Computed values

Formula  Symmetry  Method  Result
chromium oxide (Cr₃O₄)  I4₁/amd, No. 141  r2SCAN+U  minimum Cr–O interatomic distance 1.99 Å
WMnP  Pnma  DFT-r2SCAN  minimum Mn–P interatomic distance 2.27 Å; minimum W–P interatomic distance 2.45 Å
intermetallic Ta₈WMo₂  C2/m, No. 12  DFT-r2SCAN  minimum Ta–Mo interatomic distance 2.71 Å; minimum Ta–W interatomic distance 2.73 Å
calcium copper germanide (Ca₄Cu₅Ge₃)  Cm, No. 8  DFT-r2SCAN  minimum Cu–Ge interatomic distance 2.47 Å; Cu–Cu nearest-neighbor distance 2.52 Å; minimum Ca–Cu interatomic distance 2.90 Å; minimum Ca–Ge interatomic distance 3.01 Å
Bi₂IrSe₄Cl  C2/m, No. 12  r2SCAN+rVV10  minimum Ir–Se interatomic distance 2.51 Å; minimum Bi–Se interatomic distance 2.78 Å; minimum Bi–Cl interatomic distance 3.06 Å
V6NiRh5  Immm  DFT-r2SCAN  minimum V–Rh interatomic distance 2.57 Å; minimum V–Ni interatomic distance 2.59 Å
TiMo2Ga2  P4/mbm  DFT-r2SCAN  Ga–Ga nearest-neighbor distance 2.43 Å; minimum Mo–Ga interatomic distance 2.54 Å; minimum Ti–Ga interatomic distance 2.63 Å
cesium gold hydride (Cs₃AuH₄)  Imm2, No. 44  r2SCAN+rVV10  minimum Au–H interatomic distance 1.69 Å; minimum Cs–H interatomic distance 2.88 Å
intermetallic Hf₆ZnGa  P4/mmm, No. 123  DFT-r2SCAN  minimum Hf–Ga interatomic distance 3.03 Å; Hf–Hf nearest-neighbor distance 3.03 Å; minimum Hf–Zn interatomic distance 3.03 Å
intermetallic Y₆FeAl₂  P6̄2m, No. 189  DFT-r2SCAN  minimum Y–Fe interatomic distance 2.84 Å; minimum Y–Al interatomic distance 3.23 Å
calcium silver sulfide (Ca₆Ag₂S)  P2₁/c, No. 14  DFT-r2SCAN  minimum Ca–S interatomic distance 2.76 Å; minimum Ca–Ag interatomic distance 3.08 Å
intermetallic WPt₅  Cmmm, No. 65  DFT-r2SCAN  minimum W–Pt interatomic distance 2.70 Å; Pt–Pt nearest-neighbor distance 2.72 Å
intermetallic BaRh₂Zn₂  Fddd, No. 70  DFT-r2SCAN  minimum Rh–Zn interatomic distance 2.45 Å; minimum Ba–Rh interatomic distance 3.23 Å
intermetallic Hf₃Ru₂Ag  P4/mmm, No. 123  DFT-r2SCAN  minimum Hf–Ru interatomic distance 2.78 Å; minimum Hf–Ag interatomic distance 2.97 Å
K3ErSi3O8(OH)2  Pnma  DFT-r2SCAN  minimum H–O interatomic distance 1.00 Å; minimum Si–O interatomic distance 1.59 Å; minimum Er–O interatomic distance 2.19 Å; minimum K–O interatomic distance 2.65 Å
intermetallic Sc₂ZnSn₂  P4/mbm, No. 127  DFT-r2SCAN  minimum Zn–Sn interatomic distance 2.76 Å; minimum Sc–Sn interatomic distance 2.90 Å